DFT results

Within BEEF-vdW, scandium digermanide (ScGe2) (#63) is found to have a density of states within about 0.2 eV of the Fermi level of 0.407 states/eV per atom. La3LuNi4Sn2 (#38) was studied in MS0 (remark: doubtful: it includes the strain energy of another functional's geometry), where its formation energy equals -0.5 eV per atom. the Nb4W3Mo4(110) surface (#12) (film 4.4 angstroms in thickness) was studied in HSE06, where its density of states within about 0.2 eV of the Fermi level equals 0.818 states/eV per atom. A neutral Rb-on-K antisite in RbKCa2Sb2 (#99) (24 atoms per supercell, pure elements as reference) was studied in LDA (remark: doubtful: it includes the strain energy of another functional's geometry), where its formation energy equals -0.1 eV. Within HSE06, Y2PTe (#166) is found to have a bulk modulus of 77 GPa. Within r2SCAN, a neutral Hf vacancy (3-fold site) in Hf3AlC2 MAX phase (calculated in a cell of 36 atoms) is found to have a mean outward shift of the defect site's first shell of neighbours of 0.163 Å and a largest shift of a host atom of 0.688 Å. A two-dimensional structure of BiSb2GaTe6 (#1) (1 monolayer) was studied in r²SCAN+rVV10, where its calculated smallest direct gap equals 1.125 eV. Within r2SCAN, an In-for-Mn substitution in orthorhombic MnAl6 (1 out of 4) is found to have a substitution energy of 3.3 eV.